Computed values

Crystal  Case  Theory  Remark  Result
clean m-HfO2(001)  C atom (bonded to 3 C and Ru) of intact adsorbed Ru(EtCp)2, surface coverage 0.95 nm⁻²  r2SCAN ΔSCF on r2SCAN+rVV10 geometries  not checked against measurements; the surface is metastable, as it has a lower form; partly dissociated, with a bond stretched by over 18%; a bond of the surface opens  core-level C 1s binding-energy shift (relative to C bonded to 3 C and Ru in gaseous Ru(EtCp)2) 0.68 eV; initial-state part of the C 1s shift (relative to C bonded to 3 C and Ru in gaseous Ru(EtCp)2) 1.61 eV; final-state (screening) part of the C 1s shift (relative to C bonded to 3 C and Ru in gaseous Ru(EtCp)2) -0.93 eV
amorphous SiO2 bearing 4.1 silicon-bound CH3 groups per square nanometer  C atom (in a molecule with no bond to the surface; bonded to H and 2 C; one of 5 alike) of intact adsorbed benzaldehyde, surface coverage 0.69 nm⁻²  HSE06 ΔSCF on r2SCAN+rVV10 geometries  not checked against measurements; one small patch, and a learned potential made the glass; at best metastable, as a reacted form is lower  core-level C 1s binding-energy shift (relative to C bonded to H and 2 C in gaseous benzaldehyde, a mean over 5 such atoms) -1.07 eV
clean m-ZrO2(-111)  C atom (bonded to 2 C and F) of intact adsorbed hexafluorobutadiene, surface coverage 0.75 nm⁻²  PBEsol ΔSCF on r2SCAN+rVV10 geometries  not checked against measurements; at best metastable, as a reacted form is lower  C 1s ΔBE relative to C bonded to 2 C and F in the isolated gas-phase C4F6 molecule -1.93 eV